A-lanthana, substitutional Si impurity at the La site neighboring a substitutional Ge impurity at the La site, charge +1, spin 1/2, about C1 symmetry, nucleus: Ge with 3 O at 1.80 to 1.87 Å, part of the defect and with the most spin by DFT-HSE06 (remark: this charge is never the stable one; the isotropic part lacks core polarization) → smallest-magnitude principal value of the ⁷³Ge hyperfine tensor -592 MHz, germanium-73 hyperfine tensor eigenvalue with the middle absolute value -593 MHz, largest-magnitude principal value of the ⁷³Ge hyperfine tensor -651 MHz
argutite (germania), substitutional vanadium impurity at the Ge site, charge 0, spin 1/2, about D2h symmetry, nucleus: Ge with 6 O at 1.87 to 1.91 Å, 3.44 Å from the atom with the most spin, mean of 4 alike by DFT-HSE06 (remark: the isotropic part lacks core polarization) → smallest-magnitude principal value of the ⁷³Ge hyperfine tensor -0.68 MHz, germanium-73 hyperfine tensor eigenvalue with the middle absolute value -0.69 MHz, largest-magnitude principal value of the ⁷³Ge hyperfine tensor -0.87 MHz
diamond-cubic Ge (Fd-3m), interstitial Mn, at the measured lattice, charge +1, spin 2, about C3v symmetry, nucleus: Ge with 4 Ge at 2.44 to 2.45 Å, 6.32 Å from the atom with the most spin, mean of 6 alike by DFT-HSE06 (remark: the isotropic part lacks core polarization) → smallest-magnitude principal value of the ⁷³Ge hyperfine tensor 1.33 MHz, germanium-73 hyperfine tensor eigenvalue with the middle absolute value 1.43 MHz, largest-magnitude principal value of the ⁷³Ge hyperfine tensor 1.47 MHz